DFT results

Q: What does r²SCAN+rVV10 give for As3 La6 Sb2 Se1 in #12?
A: The resistivity–mean free path product along the worst axis is 50.6 ×10⁻¹⁶ Ω m².

Q: What does r2SCAN give for yttrium gold silicide (YAuSi) in #47?
A: The average QTAIM charge of Y is 1.81 e, the average QTAIM charge of Au is -1.49 e and the average QTAIM charge of Si is -0.32 e.

Q: What does r2SCAN give for InGa2Sn in Cmcm?
A: The V_zz(In) is -3.46 ×10²¹ V/m², the quadrupole asymmetry parameter for indium is 0.54, the absolute value of the nuclear quadrupole coupling constant of indium is 64.6 MHz, the highest-frequency In NQR line is 10.5 MHz, the V_zz(Ga) is -2.37 ×10²¹ V/m² and the quadrupole asymmetry parameter for gallium is 0.34.

Q: What does r2SCAN give for intermetallic Mn3Co in #71?
A: The density of electronic states at ε_F is 0.49 per eV per atom.